TiSiO4 [I41/amd] / DFT-PBEsol / calculated bandgap: 2.77 eV